Computed values

When Co-doped polar orthorhombic ZrO<sub>2</sub> (Pca2₁) with Co on 3.12% of cation sites and charge-compensating vacancies on 1.56% of O sites (fully relaxed, one Zr<sub>31</sub>CoO<sub>63</sub> SQS, lowest unconstrained polarization switching pathway found for 32 f.u.) is calculated with LDA (remark: not checked against measurements), the energy barrier to polarisation reversal, ΔE<sub>b</sub> is 23.8 meV per formula unit.

We ran r2SCAN+rVV10 on a free-standing (-111) film of 5 cation layers cut from monoclinic (P21/c) ZrO2 (with 3 NH3 taken up on each face per 44 Å² cell) (remark: not checked against measurements) and found that its effective coordination number in cation layer 1 from the surface, averaged over both faces is 6.6, its effective coordination number in cation layer 2 from the surface, averaged over both faces is 6.7 and its effective coordination number in cation layer 3 from the surface, averaged over both faces is 6.7.

When CpH on Ru(10-11) is calculated with rev-vdW-DF2 (remark: some starts fell apart, so it may be short-lived), the ΔE<sub>ZPE</sub>,ads is -0.06 eV, the q<sub>ads</sub> (Bader) is -0.51 e, the adsorption-induced work function shift Δφ for a surface area of 0.93 nm² per adsorbate is -1.01 eV and the wavenumber of the stiffest harmonic adsorbate mode is 3050 cm⁻¹.

When the reaction Mo(CH3C(CH2)(CH3)N)((CH3)3CN)* → Mo((CH3)3CN)* + CH3C(CH2)(CH3)N* on Si-terminated tetragonal MoSi2(112) is calculated with RPBE//rev-vdW-DF2 (remark: this method puts whole depositions too far uphill; the surface itself rearranges), the ΔE<sub>rxn</sub> (species adsorbed separately) is 0.12 eV.